Simulation summary

Calculations on hexagonal Rb3AuCl2 (space group P63/mcm) with the Bethe-Salpeter equation (on r²SCAN's bands) yield a binding energy of the lowest singlet exciton by the Bethe-Salpeter equation of 1.160 eV, a height of the first bright exciton above the lowest singlet of 0.000 meV, a total oscillator strength of the first bright exciton of 2.01 per nm³, a best-polarised oscillator strength of the first bright exciton of 6.0 per nm³ and a height of the lowest singlet exciton above the lowest triplet of 698.9 meV.
With r²SCAN+rVV10, we obtain for orthorhombic KSnBr3 (potassium tin tribromide) (space group Cmcm) a net moment of 0.0 μB/atom.
Calculations on cubic RaAc3 (space group Pm-3m) with PBEsol yield a logarithmic mean energy of the phonons that couple of 5.8 meV, a London penetration depth without defects of 63 nm, a coherence length without defects of 48 nm, a spread of the superconducting gap over the Fermi surface of 24 % and a product of λ and the phonons' mean square energy of 44 meV².
With r2SCAN, we obtain for cubic NaBa3N (space group Pm-3m) a density of 3.90 g/cm³, an energy above competing phases of 146 meV/atom, a cohesive energy of 2.64 eV/atom and a states at Fermi level of 0.74 per eV per atom.